First-principles data

Si: silicon with 3 N added, in charge state +1, structure 472684 was studied in r2SCAN, where its ΔE vs. initial structure equals -4.50 eV.